DFT results

Ag3 Au4 Ga4 [#2] / r²SCAN / first-neighbor distance r(Au–Ga): 2.56 Å / first-neighbor distance r(Ag–Au): 2.93 Å / first-neighbor distance r(Ag–Ga): 2.96 Å
C$_{7}$H$_{14}$INaO$_{6}$ [#20] / r²SCAN+rVV10 / first-neighbor distance r(H–O): 0.97 Å / first-neighbor distance r(H–C): 1.09 Å / first-neighbor distance r(C–O): 1.41 Å / first-neighbor distance r(Na–O): 2.30 Å / first-neighbor distance r(H–I): 2.44 Å
Cl6 Hg1 In1 U1 [#163] / r²SCAN+rVV10 / first-neighbor distance r(U–Cl): 2.54 Å / first-neighbor distance r(In–Cl): 3.16 Å / first-neighbor distance r(Hg–Cl): 3.31 Å
Ho2 In1 Pd2 [#127] / r²SCAN / closest Pd–Pd contact distance: 2.78 Å / first-neighbor distance r(Ho–Pd): 2.82 Å / first-neighbor distance r(Pd–In): 3.02 Å
VMn4Ga3 [P4/mmm] / r²SCAN / first-neighbor distance r(V–Mn): 2.63 Å / first-neighbor distance r(Mn–Ga): 2.64 Å
Co5 Mn1 [#189] / r²SCAN / closest Co–Co contact distance: 2.48 Å / first-neighbor distance r(Mn–Co): 2.49 Å
Cu2 I8 Pb3 [#12] / r²SCAN+rVV10 / first-neighbor distance r(Cu–I): 2.54 Å / first-neighbor distance r(Pb–I): 3.22 Å
Ge4 Pt3 Sr2 Zn1 [#115] / r²SCAN / first-neighbor distance r(Pt–Ge): 2.52 Å / first-neighbor distance r(Zn–Ge): 2.58 Å / first-neighbor distance r(Sr–Ge): 3.33 Å
La3 Mg2 Zn9 [#71] / r²SCAN / closest Zn–Zn contact distance: 2.53 Å / first-neighbor distance r(Mg–Zn): 2.74 Å / first-neighbor distance r(La–Zn): 3.16 Å
Cs3 Rb1 Te6 Th2 [#12] / r²SCAN+rVV10 / first-neighbor distance r(Th–Te): 2.97 Å / first-neighbor distance r(Rb–Te): 3.53 Å / first-neighbor distance r(Cs–Te): 3.65 Å
Ir9 La1 Sr2 [#166] / r²SCAN / closest Ir–Ir contact distance: 2.58 Å / first-neighbor distance r(La–Ir): 3.12 Å / first-neighbor distance r(Sr–Ir): 3.17 Å
C$_{12}$H$_{12}$Ag$_{2}$N$_{8}$Zn [#114] / r²SCAN+rVV10 / first-neighbor distance r(C–H): 1.08 Å / first-neighbor distance r(C–N): 1.34 Å / first-neighbor distance r(Zn–N): 1.97 Å / first-neighbor distance r(Ag–N): 2.07 Å
Co2 Hf2 Ir1 [#127] / r²SCAN / closest Co–Co contact distance: 2.25 Å / first-neighbor distance r(Hf–Co): 2.50 Å / first-neighbor distance r(Co–Ir): 2.74 Å
Na2 O6 Ra1 Si2 [#4] / r²SCAN / first-neighbor distance r(Si–O): 1.60 Å / first-neighbor distance r(Na–O): 2.27 Å / first-neighbor distance r(Ra–O): 2.76 Å
Ni3 P4 Sc2 [#115] / r²SCAN / first-neighbor distance r(Ni–P): 2.18 Å / closest P–P contact distance: 2.20 Å / first-neighbor distance r(Sc–P): 2.82 Å
Ba8Ag2Sn [P1] / r²SCAN / first-neighbor distance r(Ba–Ag): 3.34 Å / first-neighbor distance r(Ba–Sn): 3.46 Å
C$_{5}$H$_{7}$BrO$_{2}$Pd [#2] / r²SCAN+rVV10 / first-neighbor distance r(H–C): 1.08 Å / first-neighbor distance r(C–O): 1.21 Å / first-neighbor distance r(Pd–C): 2.11 Å / first-neighbor distance r(Pd–Br): 2.52 Å
Cs1 Li1 Se2 Tl2 [#26] / r²SCAN+rVV10 / first-neighbor distance r(Li–Se): 2.49 Å / first-neighbor distance r(Tl–Se): 3.02 Å / first-neighbor distance r(Cs–Se): 3.50 Å
La2 Pt3 [#71] / r²SCAN / closest Pt–Pt contact distance: 2.73 Å / first-neighbor distance r(La–Pt): 3.01 Å
Ir1 La2 S1 [#166] / r²SCAN+rVV10 / first-neighbor distance r(La–Ir): 2.90 Å / first-neighbor distance r(La–S): 3.04 Å
Mg6 Y1 Zr1 [#123] / r²SCAN / closest Mg–Mg contact distance: 3.15 Å / first-neighbor distance r(Mg–Zr): 3.15 Å / first-neighbor distance r(Y–Mg): 3.25 Å
C2 V3 [#63] / r²SCAN / first-neighbor distance r(V–C): 1.96 Å
Co1 Pt1 Y4 [#15] / r²SCAN / first-neighbor distance r(Y–Co): 2.80 Å / first-neighbor distance r(Y–Pt): 2.89 Å
Mg4 Pd5 Zr1 [#123] / r²SCAN / first-neighbor distance r(Mg–Pd): 2.73 Å / first-neighbor distance r(Zr–Pd): 2.89 Å